First-principles data

At the GGA-PBEsol level, PtIr (Pm$\bar{3}$m, cubic) (with the lattice vectors of CoPt) shows a mean distance to the nearest neighbour of 2.570 Å and a mean distance from the Ir site to its 8 nearest neighbours of 2.570 Å.